Computed values

* PdSi (space group Pnma), free-standing 1.23 nm thick (001) film, 16 atomic layers, both faces Si-terminated and cut 0.73 Å above the next Pd layer, 300 K, current along [010]: RPBE on rescaled r2SCAN geometries (remark: not checked against measurements) Sharvin conductance per unit width 9.08 G₀/nm, specific ballistic conductance Gb/A 0.567 ×10¹⁵ S/m², ballistic conductance per unit area relative to bulk 1.17, electrical conductivity normalized to the bulk value for the same constant relaxation time 0.778
* Os₂Al₃ (space group #139), unsupported (110) film with a thickness of 1.76 nm, made, 8 atomic layers, 300 K, current along [1-1-1]: RPBE on rescaled r2SCAN geometries (remark: not checked against measurements) Sharvin conductance per unit width with EF shifted by -0.2 eV 9.19 G₀/nm, Sharvin conductance per unit width with EF shifted by -0.1 eV 8.61 G₀/nm, Sharvin conductance per unit width with EF shifted by +0.1 eV 6.41 G₀/nm, Sharvin conductance per unit width with EF shifted by +0.2 eV 5.48 G₀/nm
* niobium monophosphide (space group #109), unsupported (100) film with a thickness of 0.67 nm, made, 4 atomic layers, with 2.6 H atoms/nm² adsorbed in an ordered layer on the top face, 300 K, current along [001]: RPBE on rescaled r2SCAN geometries (remark: not checked against measurements) Sharvin conductance per unit width with EF shifted by -0.2 eV 0.957 G₀/nm, Sharvin conductance per unit width with EF shifted by -0.1 eV 1.76 G₀/nm, Sharvin conductance per unit width with EF shifted by +0.1 eV 2.66 G₀/nm, Sharvin conductance per unit width with EF shifted by +0.2 eV 1.77 G₀/nm
* RuSi (space group Pm-3m), free-standing 1.77 nm thick (111) film, 21 atomic layers, both faces Si-terminated, 300 K, current along [1-21]: r2SCAN (remark: not checked against measurements) Sharvin conductance per unit width 11.1 G₀/nm, specific ballistic conductance Gb/A 0.485 ×10¹⁵ S/m², ballistic conductance per unit area relative to bulk 1.12, electrical conductivity normalized to the bulk value for the same constant relaxation time 0.860
* PtAl (space group #198), unsupported (100) film with a thickness of 0.73 nm, made, 6 atomic layers, both faces Al/Pt-terminated and cut 0.92 Å above the next Al/Pt layer, with 4.2 F atoms/nm² adsorbed in an ordered layer on the top face, 300 K, current along the more conductive in-plane <100> axis: PBEsol on rescaled r2SCAN geometries (remark: not checked against measurements) Sharvin conductance per unit width 3.62 G₀/nm, specific ballistic conductance Gb/A 0.384 ×10¹⁵ S/m², ballistic conductance per unit area relative to bulk 1.84, electrical conductivity normalized to the bulk value for the same constant relaxation time 1.80, ballistic conductance relative to the clean film along the same crystal direction 0.785
* zirconium trialuminide (space group #139), unsupported (101) film with a thickness of 2 nm, made, D023 structure, 41 atomic layers, both faces Al-terminated and cut 0.49 Å above the next Al layer, 300 K, current along [010]: PBEsol + non-self-consistent spin-orbit coupling on rescaled r2SCAN geometries (remark: not checked against measurements) Sharvin conductance per unit width with EF shifted by -0.2 eV 9.11 G₀/nm, Sharvin conductance per unit width with EF shifted by -0.1 eV 10.0 G₀/nm, Sharvin conductance per unit width with EF shifted by +0.1 eV 8.73 G₀/nm, Sharvin conductance per unit width with EF shifted by +0.2 eV 8.16 G₀/nm
* niobium disilicide (space group #180), unsupported (10-11) film with a thickness of 0.43 nm, made, 11 atomic layers, both faces Si-terminated and cut 0.67 Å above the next Si layer, 300 K, current along [11-2-3]: PBEsol on rescaled r2SCAN geometries (remark: not checked against measurements; the relaxation wasn't fully converged; functionals differ widely on its moments) Sharvin conductance per unit width 2.24 G₀/nm, specific ballistic conductance Gb/A 0.406 ×10¹⁵ S/m², ballistic conductance per unit area relative to bulk 1.08, electrical conductivity normalized to the bulk value for the same constant relaxation time 0.355, percentage of ballistic conductance carried by majority-spin electrons 47 %
* Re (space group P63/mmc), free-standing 4.02 nm thick (0001) film, 18 atomic layers, 300 K, current along [1-100]: PBEsol + non-self-consistent spin-orbit coupling on rescaled r2SCAN geometries (remark: not checked against measurements; a lower magnetic state may have been missed) Sharvin conductance per unit width 49.0 G₀/nm, specific ballistic conductance Gb/A 0.948 ×10¹⁵ S/m², ballistic conductance per unit area relative to bulk 0.973, electrical conductivity normalized to the bulk value for the same constant relaxation time 0.959
* tungsten monocarbide (space group #187), unsupported (11-20) film with a thickness of 3.06 nm, made, 21 atomic layers, 300 K, current along [0001]: r2SCAN (remark: not checked against measurements; magnetic here, unlike the bulk, perhaps spuriously; functionals differ widely on its moments) Sharvin conductance per unit width with EF shifted by -0.2 eV 12.6 G₀/nm, Sharvin conductance per unit width with EF shifted by -0.1 eV 11.9 G₀/nm, Sharvin conductance per unit width with EF shifted by +0.1 eV 11.6 G₀/nm, Sharvin conductance per unit width with EF shifted by +0.2 eV 11.9 G₀/nm
* TiSi2 (space group Fddd), free-standing 1.24 nm thick (111) film, with a the shortest axis and c the longest, 20 atomic layers, both faces Si-terminated and cut 0.28 Å above the next Si layer, with 4.4 N atoms/nm² adsorbed in an ordered layer on the top face, 300 K, current along [10-1]: PBEsol on rescaled r2SCAN geometries (remark: not checked against measurements) Sharvin conductance per unit width 5.52 G₀/nm, specific ballistic conductance Gb/A 0.346 ×10¹⁵ S/m², ballistic conductance per unit area relative to bulk 0.591, electrical conductivity normalized to the bulk value for the same constant relaxation time 0.279
* HfN (space group Fm-3m), free-standing 2.99 nm thick (111) film, 23 atomic layers, both faces Hf-terminated, 300 K, current along [10-1]: PBEsol on rescaled r2SCAN geometries (remark: not checked against measurements; a slightly lower magnetic state may exist) Sharvin conductance per unit width 28.8 G₀/nm, specific ballistic conductance Gb/A 0.750 ×10¹⁵ S/m², ballistic conductance per unit area relative to bulk 0.641, electrical conductivity normalized to the bulk value for the same constant relaxation time 0.352
* zirconium(III) nitride (space group #225), unsupported (100) film with a thickness of 2.29 nm, made, 10 atomic layers, 300 K, current along [011]: RPBE on rescaled r2SCAN geometries (remark: not checked against measurements) Sharvin conductance per unit width with EF shifted by -0.2 eV 28.3 G₀/nm, Sharvin conductance per unit width with EF shifted by -0.1 eV 29.2 G₀/nm, Sharvin conductance per unit width with EF shifted by +0.1 eV 31.2 G₀/nm, Sharvin conductance per unit width with EF shifted by +0.2 eV 31.8 G₀/nm